Calculated properties

trigonal CsRbTeSe (space group P3m1), point defect As_Te, 1 in 9
functional: DFT (r2SCAN)
ΔE_sub: 1.65 eV

hexagonal WC (space group P-6m2), Ru substituting for W, 1 in 18
functional: hybrid DFT (HSE06)
ΔE_sub: 1.26 eV

monoclinic Hg2Zn2S3Te (space group Pm), point defect Ga_Zn (site 2 of 4), 1 in 8
functional: hybrid DFT (HSE06)
remark: doubtful: it includes the strain energy of another functional's geometry
ΔE_sub: 1.02 eV

trigonal Zn8S4Se3Te (space group P3m1), point defect P_S (site 3 of 4), 1 in 12
functional: DFT (r2SCAN)
ΔE_sub: 2.34 eV

trigonal MgPb2S2Se (space group P3m1), point defect Sb_Se, 1 in 4
functional: DFT-PBEsol
ΔE_sub: 2.41 eV

MgCd3Po4 (space group I-42m), In substituting for Mg, 1 in 4
functional: DFT-PBEsol
remark: doubtful: it includes the strain energy of another functional's geometry
ΔE_sub: 0.94 eV

monoclinic AsOF (space group P21/c), point defect Mg_As, 1 in 8
functional: rVV10
ΔE_sub: -1.75 eV

A15 Mo3Sn, point defect Pb_Sn, 1 in 8
functional: BEEF-vdW
remark: doubtful: it includes the strain energy of another functional's geometry
ΔE_sub: 1.61 eV